Simulation summary

| Crystal | Space group | Case | Theory | Remark | Result |
|---|---|---|---|---|---|
| CsSnCl2Br | Cm | - | PET-MAD-S 1.6 (machine-learned potential) | - | formation energy -1.59 eV/atom |
| MgAgGaSe2S | P1 | - | r2SCAN+SOC | - | calculated band gap 1.03 eV |
| Ti2AlC | R-3m | -1.5% biaxial strain in the (11-20) plane | AM05 | - | density of states within about 0.2 eV of the Fermi level 0.366 states/eV per atom; mean Fermi velocity 3.921 10⁵ m/s; energy relative to the unstrained cell 6.706 meV/atom; mean in-plane stress, positive in tension -5.257 GPa |
| L12 Pt3In | - | +1.5% [111] uniaxial strain | PET-OMAD-S (machine-learned potential) | - | energy relative to the unstrained cell 2.272 meV/atom; uniaxial stress, positive in tension 3.077 GPa |
| YNi2In4 | I4/mmm | - | r2SCAN+rVV10 | - | volume 19.2 Å³/atom |
| LiFeZrSnO6 | R3 | - | GGA-PBEsol | not the ground state | transverse speed of sound in a polycrystal 3.265 km/s; elastic Debye temperature 485.6 K |
| AuZn5 | P-62m | - | r2SCAN+SOC | - | volume 14.5 Å³/atom |
| YZr4O9 | P1 | at 10 GPa | GGA-PBEsol | - | density of states within about 0.4 eV of the Fermi level 0.270 states/eV per atom |
| Ca2AgCd | P4/mmm | - | LDA | - | density of states within about 0.2 eV of the Fermi level 0.750 states/eV per atom |
| Ca3Al2GaSi2NbO14 | C2 | - | r²SCAN | - | density 3.709 g/cm³; mean distance to the nearest neighbour 1.797 Å; lattice constant a 13.92 Å; lattice constant b 8.045 Å; lattice constant c 4.933 Å; β of the conventional cell 90.38 ° |
| MgLaAg2 | R-3m | - | LDA | - | volume 22.3 Å³/atom |
| Co3Ag2Ni | C2/m | - | LDA | - | net magnetic moment 0.93 μB/atom |